r2SCAN+U predicts that the neutral Mn vacancy (V_Mn) in BaMnF4 (barium manganese fluoride) in Cmc21, orthorhombic (Mn-rich) has an E_f of 4.6 eV.

r2SCAN meta-GGA predicts that the neutral Pd vacancy (V_Pd) in La2Pd3Ga2 in Cmcm, orthorhombic (Pd-rich) has an E_f of 1.6 eV.

r2SCAN meta-GGA gives the neutral O vacancy (V_O) in MgGeTeO6 in P42nm, tetragonal (O-rich) an E_f of 2.8 eV.

r2SCAN meta-GGA gives the neutral O vacancy (V_O) in zircon-type ZrSiO4 (O-rich) an E_f of 6.1 eV.

r2SCAN+rVV10 gives a neutral Cd vacancy in MgCd3S4 in Pmn21 (Cd-rich) an E_f of 4.5 eV.

r2SCAN meta-GGA gives a neutral O vacancy in BaAuO2 in C2/m (O-rich) an E_f of 2.1 eV.

r2SCAN+U predicts that the neutral O vacancy (V_O) in Mg2Mn(PO4)2 in P21/c, monoclinic (O-rich) has an E_f of 5.1 eV.

r2SCAN+U predicts that the neutral Cr vacancy (V_Cr) in Ho3CrO6 in R-3, rhombohedral (Cr-rich) has an E_f of 8.4 eV.

r2SCAN meta-GGA predicts that the neutral In vacancy (V_In) in cubic cadmium indium sulfide (In-rich) has an E_f of 5.2 eV.

r2SCAN meta-GGA gives a neutral Ta vacancy in BiTaO4 in Pnna (Ta-rich) an E_f of 15.3 eV.

r2SCAN meta-GGA predicts that the neutral Y vacancy (V_Y) in Y4IrCu3 in Pmm2, orthorhombic (Y-rich) has an E_f of 2.8 eV.

r2SCAN meta-GGA predicts that the neutral Al vacancy (V_Al) in LaAg2Al3 in P6/mmm, hexagonal (Al-rich) has an E_f of 1.2 eV.

HSE06 hybrid DFT predicts that a neutral S vacancy in Ga2SiS in I-42d (S-rich) has an E_f of 3.7 eV.

r2SCAN meta-GGA predicts that a neutral Ag vacancy in Ag2SiSe3 in Cmc21 (Ag-rich) has an E_f of 0.5 eV.

r2SCAN+rVV10 predicts that a neutral Mg vacancy in MgHgSe2 in I-42d (Mg-rich) has an E_f of 4.5 eV.

r2SCAN meta-GGA predicts that a neutral La vacancy in La2HfSe5 in Pnma (La-rich) has an E_f of 7.1 eV.

r2SCAN meta-GGA predicts that a neutral O vacancy in Ba3Nb5O15 in P4/mbm (O-rich) has an E_f of 5.4 eV.

r2SCAN+rVV10 gives the neutral Zn vacancy (V_Zn) in chalcopyrite ZGP in I-42d, tetragonal (Zn-rich) an E_f of 3.1 eV.

HSE06 hybrid DFT predicts that a neutral O vacancy in Na2SiTeO6 in R3 (O-rich) has an E_f of 2.6 eV.

r2SCAN meta-GGA predicts that a neutral Se vacancy in Cu2BeSnSe4 in I-4 (Se-rich) has an E_f of 2.0 eV.

r2SCAN meta-GGA predicts that the neutral Mn vacancy (V_Mn) in Mn3Al2Ge in C2/m, monoclinic (Mn-rich) has an E_f of 0.9 eV.

r2SCAN meta-GGA gives the neutral Ga vacancy (V_Ga) in Sc6Ir7Ga16 in Fm-3m, cubic (Ga-rich) an E_f of 0.5 eV.

r2SCAN meta-GGA predicts that a neutral Pd vacancy in Gd2Pd2In in P4/mbm (Pd-rich) has an E_f of 1.6 eV.

r2SCAN+rVV10 gives a neutral Te vacancy in Pb3SnTe4 in Pm-3m (Te-rich) an E_f of 2.3 eV.